Simulation summary

crystal	symmetry	system	theory	result	experiment
Cd2 Hg1 Te3	P3m1, #156	-	LDA	shear modulus (Hill average) 14.22 GPa; Young's modulus (Hill average) 38.61 GPa; elastic constant C11 68.04 GPa; elastic constant C12 36.62 GPa; elastic constant C13 30.87 GPa; elastic constant C33 72.02 GPa	-
niobium metal (Nb)	Im-3m, #229	-	GFN1-xTB (tight binding)	shear modulus (Hill average) 35.93 GPa; Young's modulus (Hill average) 96.15 GPa; elastic constant C11 140.7 GPa; elastic constant C12 78.11 GPa; elastic constant C44 39.38 GPa; Poisson's ratio (Hill average) 0.338	shear modulus = 37.5 GPa (bcc, polycrystal, 298 K), Young's modulus = 103 GPa (wire), C11 = 246.5 GPa (bcc, single crystal, 300 K, adiabatic), C12 = 134 GPa (single crystal, 298 K, adiabatic), C44 = 28.5 GPa (300 K), Poisson's ratio = 0.4 (bcc, polycrystal, from sound speeds, textured <110> along BD)
niobium arsenide (NbAs)	I4₁md, #109	lattice fixed to that of NbP	PBEsol	shear modulus (Hill average) 106.8 GPa; Young's modulus (Hill average) 282.7 GPa; elastic constant C11 411.0 GPa; elastic constant C12 243.7 GPa; elastic constant C13 200.3 GPa; elastic constant C33 327.3 GPa	-
Al1 C6 Ta8 Zr1	P-6m2, #187	-	MACE-MPA-0 (machine-learned potential)	shear modulus (Hill average) 91.36 GPa; Young's modulus (Hill average) 244.8 GPa; elastic constant C11 440.7 GPa; elastic constant C12 198.7 GPa; elastic constant C13 158.1 GPa; elastic constant C33 390.6 GPa	-